Simulation summary

* BaLa5Ga3 [Pnma]: r2SCAN ρ 5.76 g cm⁻³, energy relative to competing phases 66 meV per atom, cohesive energy Ec 3.79 eV per atom, DOS(EF) 0.64 per eV per atom
* titanium vanadium nitride (Ti₂V₃N₅) [C2/m]: r2SCAN largest atom-resolved magnetic moment 1.30 Bohr magnetons
* Mn₄SiB [P3m1]: r2SCAN ρ 6.20 g cm⁻³, energy relative to competing phases 285 meV per atom, cohesive energy Ec 4.02 eV per atom, DOS(EF) 0.46 per eV per atom
* La₃O₄F [R3̄m]: r2SCAN volume 19.8 A^3/atom
* arsenic(V) fluoride (AsF₅) [P6₃/mmc]: r2SCAN bulk elastic modulus 9 GPa
* sodium iron molybdenum oxide (Na₂FeMoO₄) [P2/m]: r2SCAN+U stabilisation energy of spiral magnetic order with respect to the lowest-energy collinear order 0.0 meV per magnetic atom, spin-spiral rotation angle per unit length 0 ° per nm, canting angle from collinear alignment of the spin spiral's closest spins that rotate relative to each other 0.00 degrees, fractional lowering of the spin-twist energy by competing exchange 10 %
* SrFeSi₂O₆ [P1̄]: r2SCAN+U formation energy -2.92 eV per atom
* barium lanthanum vanadium oxide (BaLaV₂O₆) [P4₂/mmc]: r2SCAN+U volume 12.1 A^3/atom
* Sr₃BiMnFeSb₂O₁₂ [Cc], (010) face: r2SCAN γ_surf 1.27 J/m2
* Fe3RuAl8 [P42/mnm]: r2SCAN ρ 5.18 g cm⁻³, energy relative to competing phases 16 meV per atom, cohesive energy Ec 4.45 eV per atom, DOS(EF) 0.03 per eV per atom
* Hf-Mn-Zn compound HfMnZn₂ [I4/mmm]: r2SCAN magnetic moment 0.00 μB/atom
* FeScSb₂O₆ [R3]: r2SCAN+U+rVV10 magnetic moment 0.00 μB/atom